Simulation summary

Task: estimate the PBEsol ΔSCF on r2SCAN+rVV10 geometries result for an O atom (in C5H8O2; bonded to H and C; donating an H bond to O) of reacted acetylacetone (enol) (inserted into a surface Ge-Si bond) on Si$_{0.5}$Ge$_{0.5}$(100) passivated with OH on the Si end and H on the Ge end of every dimer, switching sides from one dimer to the next in the row (adsorption density 0.82 nm⁻²) (remark: not checked against measurements; one random arrangement of the alloy; other products may be lower).
Answer: core-level O 1s binding-energy shift (relative to O bonded to H and C in gaseous Hacac) -1.38 eV

Task: estimate the LC-ωPBE-D3(BJ)/SMD//B3LYP-D4 result for the aqueous cleavage of the Si-O bond of Si(OSiH3)2(CH3)-OSiH3 (a cluster model of a low-k organosilicate) by HF with acetic acid (1 M pre-complexed etchant, +3 explicit H2O, associative route) (remark: this method missed its lab check; in ωB97M-V/SMD it lies below a neighboring minimum, so is no barrier from that side).
Answer: ΔG(TS3, Si–O cleavage) vs. separated reactants at 25 °C 52.4 kJ/mol

Task: estimate the HSE06 on r2SCAN+rVV10 geometries result for Ga-doped zinc-blende Al$_{0.83}$Sc$_{0.17}$N (16.7% of cations replaced) (fully relaxed Al$_{32}$Sc$_{8}$Ga$_{8}$N$_{48}$ supercell, one special quasi-random structure) (remark: this method missed its lab check).
Answer: calculated E$_{gap}$ (counting any defect levels) 4.34 eV

Task: estimate the DFT (r2SCAN) result for substitutional F at the O site in amorphous In$_{2}$O$_{3}$ (site: O, original coordination: 4 In (2.17, 2.18, 2.29, 2.37 Å)) (remark: a learned potential made the glass; not checked against measurements; one site in one model; in a larger cell the conduction band may take its electrons).
Answer: (+/−) level's depth below the conduction band minimum -1.60 eV

Task: estimate the ωB97X-D3(BJ) result for gaseous Sn(SH)2⁺ (doublet, cation of: bis(sulfanyl)tin).
Answer: Sn Hirshfeld charge 0.72 e, net charge on each mercapto group from Hirshfeld population analysis 0.14 e, Hirshfeld spin density on Sn 0.54 and Hirshfeld spin population on each sulfanyl ligand 0.23

Q: What does rev-vdW-DF2 give for Al/Ru-terminated RuAl(110) with one Al atom 4.2 Å below the surface replaced by B?
A: The height h of B above the top atoms of the bare surface is -4.18 angstrom, the B offset from the lattice site is 0.03 angstrom, the distance between B and the closest Ru atom is 2.36 angstrom, the q$_{Bader}$(B) is -0.13 e and the largest host-lattice atomic displacement u$_{max}$ is 0.19 angstrom.

Q: What does HSE06 (partly with r2SCAN force constants) + T-matrix give for a substitutional bismuth dopant in diamond-cubic germanium in Fd$\bar{3}$m, no. 227 (defect charge of +1) (remark: not checked against measurements)?
A: The ν$_{res}$ for phonon scattering is 1.7 THz.

Q: What does rev-vdW-DF2 give for RuH(PF$_{3}$)$_{3}$* → RuH(PF$_{3}$)$_{2}$* + PF$_{3}$* on Ru/Si-terminated RuSi(110) with the CsCl structure (remark: this method puts whole depositions too far uphill)?
A: The surface reaction energy ΔE, each adsorbate in its own cell is -0.08 eV.

Task: estimate the HSE06 ΔSCF on r2SCAN+rVV10 geometries result for a surface Si atom (bonded to 4 O, and to S of the adsorbate; 1.5 Å below the adsorbate-free surface's top heavy atom) beside intact adsorbed H2S on dried amorphous SiO$_{2}$ surface with strained, exposed Si and a free OH density of 1.4 nm⁻² (adsorption density 0.69 nm⁻²) (remark: its lab check passed, but had no case like this; one small patch, and a learned potential made the glass; the surface is metastable, as it has a lower form).
Answer: BE(Si 2p3/2) relative to E$_{vac}$ of the surface prior to adsorption (single-line experimental calibration) 109.62 eV and Si 2p3/2 CLS relative to the substrate component 0.77 eV

Task: estimate the transition-state theory on PBEsol with r2SCAN+rVV10's prefactor result for a single W adatom on Ta(110) with 0.25 ML Sn substituted into the top layer (remark: not checked against measurements; the added element's arrangement is assumed; the prefactor is assumed, and may be tenfold off).
Answer: rate per path of the adatom exchange mechanism with a surface-layer atom at 25 °C 0.0011 s⁻¹, rate per path of the adatom exchange mechanism with a surface-layer atom at 100 °C 1.6 s⁻¹, rate per path of the adatom exchange mechanism with a surface-layer atom at 250 °C 5900 s⁻¹ and rate per path of the adatom exchange mechanism with a surface-layer atom at 400 °C 570000 s⁻¹

Task: estimate the scalar-relativistic MP2 result for a two-atom system of uncharged V and Re in free space (energies in the center-of-mass system, collision at zero impact parameter, lowest state found) (remark: not checked against measurements; lacks spin-orbit coupling, which matters here).
Answer: minimum approach distance at an energy of 100 eV 1.029 angstrom

Task: estimate the ωB97M-V/SMD//B3LYP-D4 result for the first intermediate in the aqueous cleavage of the Si-O bond of Si(NH2)(OH)2-OSiH3 (a cluster model of silicon oxynitride) by water (helped by H3PO4) (3 further explicit waters, etchant at 1 mol/L, associative path; at this point: adduct).
Answer: Wiberg bond order between the central Si and the leaving O 0.69, IAO atomic charge at the Si centre 1.87 e and IAO charge on the leaving O -1.02 e

Task: estimate the ωB97X-D3(BJ) result for gaseous SnCl2(NH2)⁺ (singlet, cation of: amidodichlorotin).
Answer: zero-point vibrational energy 0.764 eV, ω$_{min}$ (harmonic) 89 cm⁻¹ and maximum harmonic wavenumber ν̃_max 3700 cm⁻¹

Q: What does HSE06 (partly with r2SCAN force constants) + T-matrix and Boltzmann transport give for Ta on Ga's site in beta-Ga2O3 in C2/m (octahedral Ga site, charge +2, no free-carrier scattering, averaged over directions) (remark: the same calculation in r2SCAN missed its lab check on dopants that give free carriers; the defect's scattering is probably a little low)?
A: The κ$_{ph}$ (T = 300 K, n$_{def}$ = 1 × 10¹⁷ cm⁻³) is 16.2 W/m·K, the phonon thermal conductivity at 300 K and a defect density of 1 × 10¹⁸ cm⁻³ is 16.2 W/m·K, the lattice thermal conductivity (LTC) with 1 × 10^19 defects/cm^3 at T = 300 K is 15.6 W/m·K, the κ$_{L}$ at 300 K with 1 × 10²⁰ defects/cm³ is 12.3 W/m·K and the κ$_{lat}$(300 K) at a defect concentration of 1×10²¹ cm⁻³ is 6.61 W/m·K.

Task: estimate the PBEsol ΔSCF on r2SCAN+rVV10 geometries result for an O atom (in C5O5W; bonded to C; one of 3 alike) of reacted W(CO)6 (split into C5O5W (on W) and CO (on W)) on bare W(110) (coverage 0.88 per nm²) (remark: its lab check passed, but had no case like this; other products may be lower; a charge-transfer final state, so the main line may lie higher).
Answer: O 1s XPS peak position on a Fermi-referenced binding-energy scale calibrated with one measured line 532.58 eV

Q: What does RPBE on rescaled r2SCAN geometries give for an unsupported (100) film with a thickness of 0.22 nm, made of cubic CoSi (cobalt monosilicide) in P2$_{1}$3, no. 198 (4 atomic planes, top and bottom Co/Si-terminated and truncated 0.87 Å above the next Co/Si plane) (remark: this method missed its lab check on elements' work functions; the relaxation wasn't fully converged)?
A: The work function is 4.79 eV.

Task: estimate the r2SCAN+rVV10 result for the reaction InCl3(g) → InCl2* + Cl* (dissociative adsorption) at the two atoms of one dimer (bare Si and bare Si) on otherwise H-covered Si(001)-2×1 (2.36 nm² cell).
Answer: equilibrium length of the product's newly created In-Si bond 2.55 angstrom and equilibrium length of the product's newly created Cl-Si bond 2.12 angstrom

Task: estimate the ωB97X-D3(BJ) result for gaseous Cu(acac)(NH3)⁻ (doublet, in loosely held pieces, anion of: (acetylacetonato)(ammine)copper) (remark: the ion is at best metastable).
Answer: d$_{min}$(Cu–O) 2.116 angstrom and d(Cu–N) 3.367 angstrom

Q: What does ωB97X-D3(BJ) give for gaseous WO(SiCl2F)F3?
A: The μ$_{tot}$ is 0.57 D.

Q: What does ωB97M(2)//PBE0-D3(BJ) give for the gas-phase reaction Ti(NMe2)4 → TiH(NMe2)3 + MeN=CH2 (remark: not checked against measurements)?
A: The reaction enthalpy at 298 K is 191.0 kJ/mol.

Q: What does CCSD(T)//ωB97X-D3(BJ) give for the gas-phase dissociative ionization e⁻ + AlCpMe2 → AlMe2⁺ + Cp + 2 e⁻ (remark: not checked against measurements)?
A: The thermodynamic energy threshold E$_{thr}$ at 0 K is 9.59 eV.

Task: estimate the PBE0-D3(BJ)/SMD//B3LYP-D4 result for Ge–Si bond cleavage in GeH(SiH$_{3}$)(OH)-SiH$_{3}$ (a cluster model of SiGe) by HF$_{2}$⁻ in aqueous solution (direct reaction in 1 M etchant without forming an adduct, 3 extra explicit solvent waters) (remark: this method missed its lab check; the change with temperature is unreliable; ωB97M-V's barriers for Ge and SiGe are far above those from measured etch rates).
Answer: log10 of the per-bond transition state theory rate in s⁻¹ at 80 °C in 1 M etchant -9.8

Q: What does ωB97M-V/SMD//B3LYP-D4 give for the aqueous cleavage of the Si-O bond of Si(OSi(OH)3)2F-OSi(OH)3 (a cluster model of SiO2) by HF (3 further explicit waters, etchant at 1 mol/L, associative path) (remark: this method missed its lab check; the change with temperature is unreliable)?
A: The ΔG‡ at 80 °C (maximum rise in G from the reactants or any prior minimum) is 64.6 kJ/mol and the log10 of the per-bond transition state theory rate in s⁻¹ at 80 °C in 1 M etchant is 3.3.

Task: estimate the rev-vdW-DF2//r2SCAN+rVV10 result for the reaction [C5H4N]* + Ru(PhEt)(Et-chd) → [C5H4N]Ru(PhEt)* + Et-chd (Ru(PhEt)(Et-chd) = (1-ethyl-1,4-cyclohexadiene)(ethylbenzene)ruthenium) at a full inhibitor layer of pyridine (bound by pyridine → C5H4N* + ½ H2; 4.5 per nm²) on clean TiN (100) facet (1.78 nm² supercell) (remark: not checked against measurements; from a constrained structure, not a true saddle; its electronic state is in doubt).
Answer: activation energy E$_{a}$ referenced to the adsorbed state 6.25 eV